DFT results

* Zr4BN3 (Pm-3m): PET-MAD-S 1.6 (machine-learned potential) formation energy per atom -1.7 eV atom⁻¹
* KBiTe$_2$ (R$\bar{3}$m): DFT (LDA) formation energy per atom -0.6 eV atom⁻¹
* WTiV2C4 (Pmm2): hybrid DFT (HSE06) (remark: doubtful: it includes the strain energy of another functional's geometry) formation energy per atom -0.1 eV atom⁻¹
* Sn$_2$MgO$_2$Cl$_2$ (C2/m): DFT (r2SCAN) (remark: doubtful: it includes the strain energy of another functional's geometry) formation energy per atom -1.8 eV atom⁻¹
* TaV$_5$C$_3$ (R3): WC (remark: doubtful: it includes the strain energy of another functional's geometry) formation energy per atom -0.5 eV atom⁻¹
* A15 Mo$_3$Pt: PET-OMAD-S (machine-learned potential) formation energy per atom -0.1 eV atom⁻¹
* Cd4SnSe5 (I4/mmm): PET-OMat-S (machine-learned potential) formation energy per atom -0.5 eV atom⁻¹
* YB$_2$C$_2$ (P4/mbm): MACE-MPA-0 (machine-learned potential) formation energy per atom -0.5 eV atom⁻¹
* Si$_6$CSn$_3$Ge$_2$ (C2): DFT-PBEsol formation energy per atom 0.2 eV atom⁻¹
* WPd$_2$In (P4/mmm): hybrid DFT (HSE06) formation energy per atom -0.2 eV atom⁻¹
* Fe$_2$Pd$_4$CuPt (Cmmm): optB86b-vdW (remark: doubtful: it includes the strain energy of another functional's geometry) formation energy per atom -0.1 eV atom⁻¹
* Pb$_2$SeTe (Pmmn): DFT (LDA) formation energy per atom -0.5 eV atom⁻¹
* YScSi (I4/mmm): MACE-MPA-0 (machine-learned potential) formation energy per atom -0.7 eV atom⁻¹
* HfZr$_2$N (Immm): hybrid DFT (HSE06) formation energy per atom -1.0 eV atom⁻¹
* LiAlH$_2$ (Cmcm): hybrid DFT (HSE06) formation energy per atom -0.1 eV atom⁻¹
* BaPt$_2$Au$_4$ (I4/mmm): mBEEF formation energy per atom -0.4 eV atom⁻¹